DFT results

Compound  System  Theory  Remark  Segregation energy from a substitutional site in bulk Mo (negative if bound) [eV]
bcc Mo Σ5 (310)[001] symmetrical tilt grain boundary with Ga impurity  substituting on the most compressed Mo site, one solute atom per 0.78 nm²  r2SCAN  this method missed its lab check  0.08
aluminum segregated at the Mo(001)∥TiN(001) coincidence interface  substituting for Mo 3.1 Å from the interface plane, one solute atom per 0.79 nm², matched at 8:9 surface cells, rotated by 45°, TiN strained by -0.7% and -0.7%  r2SCAN  not checked against measurements; an idealized interface, with no sites tried inside the TiN  0.03